crystal  symmetry  theory  remark  result  experiment
Ca2HfTaN4  R-3m  PBEsol  -  logarithmic average phonon frequency ω_log 18.7 meV; intrinsic London penetration depth 80 nm; intrinsic coherence length ξ_0 42 nm; Fermi-surface variation of the superconducting energy gap Δ 19 %; λ_ep⟨(ħω)²⟩ 966 meV²  -
Li2ThN2 (lithium thorium nitride)  P-3m1  an optimally tuned hybrid with spin-orbit coupling  -  theoretical band-gap energy 3.2 eV  -
Ba2Rh3Pt intermetallic  R-3m  r2SCAN  the magnetic order is undecided  largest local moment 0.20 μ_B; saturation magnetic polarisation J_s 0.05 T; modulus of the electron spin polarization P(E_F) 38 %; lowest energy among non-FM spin configurations, referenced to FM 1.3 meV per magnetic atom  -
Ac2O2(CN2)  P-3m1  r2SCAN, of the electrons alone  -  birefringence δ 0.265; index of refraction 1.926  -
Zr2Pd intermetallic  I4/mcm  r2SCAN  -  D_calc 7.93 g/cm³; atomisation energy per atom 5.64 eV atom⁻¹; N(E_F) 1.033 per eV per atom  Zr2Pd (amorphous): density 7.97 g/cm³ (melt-spun metallic glass, nominal composition)
AlInSiO4  Pna21  r2SCAN  -  atomic volume 15 Å³/atom  -
LuInGaAl intermetallic  Pmmm  r2SCAN  -  theoretical band-gap energy 0.0 eV  -
ScAgCdP2 (scandium silver cadmium phosphide)  P3m1  r2SCAN+rVV10  -  formation enthalpy -0.6 eV atom⁻¹  -
spinel Sc2CdSe4  -  r2SCAN+rVV10  -  atomic volume 25 Å³/atom  -
WMoSe4  P-6m2  HSE06+D3  -  formation enthalpy -0.7 eV atom⁻¹  -
CsMgTaO4 (cesium magnesium tantalum oxide)  Pna21  r2SCAN  without LO-TO splitting  highest optical phonon frequency at Γ 938 cm⁻¹  -
Co2NiBe5  P4/mmm  phonons alone in PBEsol, at 300 K  -  electron λ_mfp(300 K) 10.4 nm  -